[PBEsol] CoNi3GeSi3 in Pm, No. 6, +2% biaxial strain in the (001) plane (remark: doubtful: the average over energy may be far from the value at the Fermi level itself, and can even change the other way): electronic DOS in a window of about ±0.2 eV centered on the Fermi energy = 0.296 states/eV per atom
[r²SCAN] Sc6Lu2CN in Fm-3m, No. 225: electronic DOS in a window of about ±0.2 eV centered on the Fermi energy = 1.671 states/eV per atom
[LAK] FeTi2S3Se in Cm, No. 8: electronic DOS in a window of about ±0.2 eV centered on the Fermi energy = 0.517 states/eV per atom
[WC] cubic Laves phase LuAl2, on the lattice of ScAl2: electronic DOS in a window of about ±0.2 eV centered on the Fermi energy = 0.616 states/eV per atom